CaLaLuHfO6 (Pc), (001) surface by r²SCAN → E<sub>surf</sub> 1.35 J m-2
GaCoNb<sub>4</sub> (Cmmm) by r²SCAN → modulus of elasticity in shear 81 GPa, modulus of elasticity 211 GPa
Os<sub>10</sub>Ta<sub>3</sub>Hf<sub>2</sub>Sc<sub>5</sub> (10-11) surface (R-3m) by r²SCAN → E<sub>surf</sub> 3.08 J m-2
AlPt<sub>2</sub> (Pnma) by r²SCAN → crystal density 15.82 g/cm3, signed distance to the hull of all other phases (positive above) -11 meV atom⁻¹, cohesion energy 5.89 eV per atom, density of states at the Fermi level 0.36 per eV per atom
Sn<sub>2</sub>InPt<sub>6</sub>Ni<sub>3</sub>Sb<sub>6</sub> (Cmcm) by r²SCAN → average volume per atom 20.6 Å3/atom
MgAl4As4Te (P21) by r²SCAN → modulus of elasticity in shear 34 GPa, modulus of elasticity 87 GPa
V<sub>5</sub>O<sub>6</sub> (C2/m) by HSE → theoretical E<sub>g</sub>^dir 1.37 eV, crystal density 5.27 g/cm3, signed distance to the hull of all other phases (positive above) 6 meV atom⁻¹
Au<sub>8</sub>PdRh<sub>6</sub>Ru<sub>9</sub> (P31m) by r²SCAN → crystal density 14.85 g/cm3, signed distance to the hull of all other phases (positive above) 61 meV atom⁻¹, cohesion energy 4.99 eV per atom, density of states at the Fermi level 0.89 per eV per atom
GaTa<sub>5</sub>Si<sub>3</sub> (1 2 0) surface (Pnma) by r²SCAN → work function Φ 4.39 eV
ZnNb<sub>2</sub>N (0 1 0) surface (Cmcm) by r²SCAN → work function Φ 4.86 eV
TcCsO<sub>4</sub> (Pnma) by HSE → theoretical VBM–CBM gap 5.06 eV
K4CaSi2Se2S4 (C2) by HSE → theoretical E<sub>g</sub>^dir 4.18 eV, theoretical band gap including spin-orbit coupling 4.08 eV, crystal density 2.54 g/cm3, signed distance to the hull of all other phases (positive above) 15 meV atom⁻¹